According to r2SCAN meta-GGA, Ga5AlN2As4 in P3m1 has a formation energy of -0.24 eV per atom.